Calculated properties

| crystal | space group | case | functional | remark | result |
|---|---|---|---|---|---|
| tetragonal Ga2Ru2YB | P4/mmm, no. 123 | Pt_Ru, 1 in 8 | DFT-LDA | doubtful: it includes the strain energy of another functional's geometry | energy of substitution -0.10 eV |
| monoclinic BiRu8Y6Sb | P2/m, no. 10 | - | PET-OMat-S (machine-learned potential) | - | Voigt–Reuss–Hill shear modulus 54.92 GPa; Young's modulus E in the Hill approximation 143.6 GPa; largest normal-mode wavenumber at the simulation cell's Brillouin-zone center 221.5 1/cm; mixing energy relative to Y3Ru4Sb and Y3Ru4Bi in the R-3m structure 0.042 meV/atom; Poisson's ratio (Voigt–Reuss–Hill average) 0.307; polycrystalline longitudinal elastic wave velocity vl 4.650 km s⁻¹ |
| tetragonal ScLaP | I4/mmm, no. 139 | Lu_Sc, 1 in 10 | DFT (PBEsol) | - | energy of substitution 0.32 eV |
| monoclinic Y2MgF8 | C2/m, no. 12 | (001) surface plane, 4.3 Å film | DFT-LDA | - | ionization energy 9.64 eV |
| V3C2 | P4/mbm | - | DFT-LDA | - | average DOS within approximately ±0.4 eV of the Fermi level 0.501 states/eV per atom |
| monoclinic ordered In0.6Al0.4As | C2/m, no. 12 | - | r2SCAN meta-GGA | - | average DOS within approximately ±0.4 eV of the Fermi level 0.423 states/eV per atom |
| Cd2Al3InO8 | R-3m | - | SCAN+rVV10 | - | volume 11.2 Å³ per atom |
| orthorhombic Mo4TaTi | Cmmm, no. 65 | (100) surface plane, 8.9 Å film | DFT (PBEsol) | - | computed VBM–CBM gap 0.00 eV |